Calculated properties

Crystal	System	Method	Remark	Transition-state energy relative to the separately adsorbed products [eV]
H loss from Ru(C6H6)(chd)* to give Ru(cyclo[CCHCHCHCHCH])(chd)*, with H left adsorbed, on Ru(0001) already covered by 7.5 adsorbed CO per nm²	1.59 nm² cell, chd: 1,3-cyclohexadiene	rev-vdW-DF2	this method missed its lab check on clean surfaces' barriers; an adsorbate's ring lies on the surface, and has nearly left its metal	2.59